V2WCr (space group Immm) | r2SCAN meta-GGA | volume 13.4 Å³ per atom